Calculated properties

Pd$_5$Pb$_3$ in C2/c, (31$\bar{3}$) surface plane / r²SCAN / work function: 4.32 eV